Calculated properties

With HSE06 hybrid DFT, we obtain for B$_4$SbP$_3$ in #215 a theoretical largest E$_g$ near the Fermi energy of 1.671 eV and a theoretical energy separation between the highest filled and lowest empty states of 1.671 eV. Calculations on LuSF in #166 with AM05 yield a theoretical largest E$_g$ near the Fermi energy of 2.118 eV and a theoretical energy separation between the highest filled and lowest empty states of 2.118 eV. With mBJ, we obtain for Bi substituting for Se in Pb3S2Se in P2/m (1 in 4) a theoretical largest E$_g$ near the Fermi energy of 0.508 eV and a theoretical energy separation between the highest filled and lowest empty states of 0.000 eV. With RPBE, we obtain for MnS in #166 a theoretical largest E$_g$ near the Fermi energy of 0.739 eV and a theoretical energy separation between the highest filled and lowest empty states of 0.739 eV. Calculations on GaAlN$_2$ in #8 with DFT (PBE) yield a theoretical largest E$_g$ near the Fermi energy of 3.032 eV and a theoretical energy separation between the highest filled and lowest empty states of 3.032 eV. Calculations on InGaB$_2$N$_4$ in #82 with HSE06@PBE yield a theoretical largest E$_g$ near the Fermi energy of 3.974 eV and a theoretical energy separation between the highest filled and lowest empty states of 3.974 eV. With WC, we obtain for a neutral potassium vacancy ($\mathrm{V_{K}}$) in K$_2$PtF$_6$ in #147 (calculated in a cell of 27 atoms) a theoretical largest E$_g$ near the Fermi energy of 2.574 eV and a theoretical energy separation between the highest filled and lowest empty states of 0.000 eV. In experiments on undoped CuGaS0.5Se1.5 (alloy, I-42d), the optical gap is 1.67 eV (absorption). With HSE06 hybrid DFT, we obtain for a neutral selenium vacancy ($\mathrm{V_{Se}}$) (site 1 of 2) in Cu$_2$Ga$_2$SSe$_3$ in #5 (calculated in a cell of 32 atoms) a theoretical largest E$_g$ near the Fermi energy of 1.528 eV and a theoretical energy separation between the highest filled and lowest empty states of 1.528 eV. In experiments on Al0.5In0.5N (alloy, wurtzite, P63mc), the optical gap is 2.56 eV (film, sputtered on sapphire, degenerate n-type 10^20-10^21 cm-3, Burstein-Moss shifted). Calculations on cadmium on the indium site ($\mathrm{Cd_{In}}$) in InAlN$_2$ in #156 (at a (0001) biaxial strain of +1.5% (ordered structure's axes), site fraction 1/9) with HSE06 hybrid DFT yield a theoretical largest E$_g$ near the Fermi energy of 1.441 eV, a theoretical energy separation between the highest filled and lowest empty states of 0.000 eV, a net μ$_{spin}$ per cell of 0.998 μB and a maximum spin magnetic moment on a single atom of 0.178 μB. When Ga0.8In0.2As (alloy, F-43m) is measured, the band gap is 1.13 eV (film, 300 K, direct, epitaxial single crystal on (100) GaAs, n = 1e17 to 1e18 cm-3, electroreflectance). Calculations on beryllium on the gallium site ($\mathrm{Be_{Ga}}$) in InGa$_4$As$_5$ in #82 (dopant: Be, 25%) with revPBE yield a theoretical largest E$_g$ near the Fermi energy of 1.073 eV and a theoretical energy separation between the highest filled and lowest empty states of 0.000 eV. Calculations on a nanosheet of Bi$_2$InSbTe$_6$ with HSE06@PBE yield a theoretical largest E$_g$ near the Fermi energy of 0.746 eV and a theoretical energy separation between the highest filled and lowest empty states of 0.746 eV. In the lab, Mg0.5Zn0.5O (alloy) shows a band gap of 4.5 eV (film). With HSE06@PBE, we obtain for N substituting for O (next to 1 Mg and 3 Zn) in MgZnO2 in P3m1 (under +2.4% of biaxial strain in the (0001) plane, 5.56% N) (remark: doubtful) a theoretical largest E$_g$ near the Fermi energy of 1.819 eV. Calculations on a neutral mercury antisite on the tellurium site ($\mathrm{Hg_{Te}}$) (next to 3 Hg and 1 Zn) in CdHgZnTe$_3$ in #156 ((0001) biaxial strain ε = -2.4% (indexed on the ordered crystal's axes), 24 atoms per cell) with DFT (PBE) yield a theoretical largest E$_g$ near the Fermi energy of 0.435 eV and a theoretical energy separation between the highest filled and lowest empty states of 0.435 eV. Calculations on bromine on the selenium site ($\mathrm{Br_{Se}}$) in Cd$_2$SeTe in #160 (on 1 of 7 sublattice sites) with r2SCAN meta-GGA yield a theoretical largest E$_g$ near the Fermi energy of 0.638 eV and a theoretical energy separation between the highest filled and lowest empty states of 0.000 eV. Calculations on a neutral lanthanum antisite on the bismuth site ($\mathrm{La_{Bi}}$) in LaBiAl$_2$O$_6$ in #121 (calculated in a cell of 40 atoms) with PBE+D3(BJ) yield a theoretical largest E$_g$ near the Fermi energy of 3.293 eV and a theoretical energy separation between the highest filled and lowest empty states of 3.293 eV. With DFT (PBE), we obtain for neutral interstitial oxygen ($\mathrm{O_{i}}$) in Al$_2$InGaO$_6$ in #164 (calculated in a cell of 30 atoms) a theoretical largest E$_g$ near the Fermi energy of 2.543 eV and a theoretical energy separation between the highest filled and lowest empty states of 2.543 eV. With DFT (PBEsol), we obtain for a neutral niobium antisite on the tantalum site ($\mathrm{Nb_{Ta}}$) in K$_3$Ta$_2$NbO$_9$ in #123 (calculated in a cell of 30 atoms) a theoretical largest E$_g$ near the Fermi energy of 1.568 eV and a theoretical energy separation between the highest filled and lowest empty states of 1.568 eV. With r2SCAN+D3(BJ), we obtain for a neutral antimony vacancy ($\mathrm{V_{Sb}}$) (site 1 of 2) in Bi$_2$Sb$_2$STe$_5$ in #8 (calculated in a cell of 30 atoms) a theoretical largest E$_g$ near the Fermi energy of 0.472 eV and a theoretical energy separation between the highest filled and lowest empty states of 0.000 eV. With WC, we obtain for gallium on the magnesium site ($\mathrm{Ga_{Mg}}$) (site 1 of 2) in CaMg$_3$H$_8$ in #71 (on 1 of 6 sublattice sites) (remark: doubtful) a theoretical largest E$_g$ near the Fermi energy of 1.901 eV. When undoped Zn2TiO4 (cubic inverse spinel, Fd-3m) is measured, the optical gap is 3.44 eV (direct Tauc plot, phase assigned within multiphase powder, diffuse reflectance Tauc plot). Calculations on aluminum on the zinc site ($\mathrm{Al_{Zn}}$) (4-fold site) in Zn$_2$TiO$_4$ in #91 (on 1 of 8 sublattice sites) with HSE06 hybrid DFT yield a theoretical largest E$_g$ near the Fermi energy of 2.907 eV and a theoretical energy separation between the highest filled and lowest empty states of 0.949 eV. In experiments on undoped CdSe (α, P63mc), the band gap is 1.74 eV (298 K). Calculations on I substituting for Se in wurtzite CdSe in P63mc (12.5% I) with DFT (PBE) yield a theoretical largest E$_g$ near the Fermi energy of 0.476 eV and a theoretical energy separation between the highest filled and lowest empty states of 0.000 eV. With DFT (PBE), we obtain for fluorine on the oxygen site ($\mathrm{F_{O}}$) (4-fold site) in cubic pyrochlore Pb$_2$Ta$_2$O$_7$ (on 1 of 28 sublattice sites) a theoretical largest E$_g$ near the Fermi energy of 2.374 eV and a theoretical energy separation between the highest filled and lowest empty states of 0.000 eV. Experimentally, ZnSe (P63mc) has a band gap of 2.8 eV (wurtzite, 300 K, direct). Calculations on hexagonal ZnSe with DFT (PBE) yield a theoretical largest E$_g$ near the Fermi energy of 1.411 eV and a theoretical energy separation between the highest filled and lowest empty states of 1.411 eV. In the lab, Si0.8Ge0.2 (alloy, amorphous) shows an optical gap of 1.62 eV (film, hydrogenated (a-Si1-xGex:H), glow discharge). Calculations on a neutral oxygen interstitial defect ($\mathrm{O_{i}}$) in GeSi$_4$ in #5 (calculated in a cell of 30 atoms) with PBE0@PBE yield a theoretical largest E$_g$ near the Fermi energy of 1.806 eV and a theoretical energy separation between the highest filled and lowest empty states of 1.806 eV.